An In atom (neighbours O at 2.09, 2.13, 2.19, 2.20 and 2.28 Å; H at 2.00 Å; nearest metal Zn at 2.82 Å; 2.0 Å from the defect) at interstitial H (charge -1; as H on metal; nearest metals In at 2.0 Å, In at 2.1 Å, Zn at 2.4 Å, Zn at 2.6 Å and Zn at 2.7 Å) in amorphous In-Zn-O with In:Zn = 1:3 was studied in r2SCAN meta-GGA (remark: not checked against measurements; a learned potential made the glass; usually not the lowest form at this charge; without the cell's charged background, about 0.2 eV higher per unit of positive charge; with the core hole its sign may differ), where its In 1s binding energy shift in the initial-state approximation, relative to the In mean in the pristine film equals -0.28 eV and its initial-state In 1s core-level binding energy shift relative to the same atom in the defect-free structure equals -0.27 eV.
Within rev-vdW-DF2, CH3C(CH2)C(CH3)CH2O* → CH3C(CH2)C(CH3)CHO* + H* on Ru(10-15) (remark: not checked against measurements) is found to have a reaction energy at infinite separation of the adsorbed species of -0.77 eV.